Simulation summary

[r2SCAN+rVV10] hydroxylated wurtzite ZnO(0001) (5.6 bridging OH/nm²), surface Zn atom (bonded to 4 O; 1.3 Å below the adsorbate-free surface's top heavy atom; one of 3 alike) beside intact adsorbed Hf(NMe2)4, adsorbed at a surface density of 0.92 × 10¹⁴ per cm² (remark: the slab has an unscreened polarization field; a bond of the surface opens): min. Zn-O bond distance = 1.96 Å, longest Zn–O bond length = 2.06 Å